With r2SCAN+rVV10, we obtain for a surface Si atom (bonded to H and 2 Si, and to P of the adsorbate; level with the adsorbate-free surface's top heavy atom) beside reacted PCl3 (split into Cl2P (on Si) and Cl (on Si)) on Si(100)-(2×1) with the dangling bond of every dimer atom saturated by one H (coverage 0.85 per nm²) (remark: other products may be lower) a Si–H bond length of 1.49 Å, a bond distance R(Si–Si) of 2.35 Å and a surface–adsorbate Si–P bond length of 2.31 Å.
Calculations on a Si atom (in H7NSi3; bonded to 2 H and N, and to Ni of the surface) of reacted trisilylamine (split into H7NSi3 (on Ni and Si), H (on Si) and H (on Ni)) on clean (010)-oriented NiSi surface (Pnma convention, b shorter than a and c) (coverage 0.89 per nm²) with r2SCAN+rVV10 (remark: the thin slab distorts; the surface is metastable, as it has a lower form; other products may be lower) yield a Si–H bond length of 1.49 Å, a Si–N bond length of 1.88 Å, an adsorbate–surface Si–Ni bond length of 2.23 Å and a vertical distance above the highest heavy atom of the adsorbate-free surface of 2.1 Å.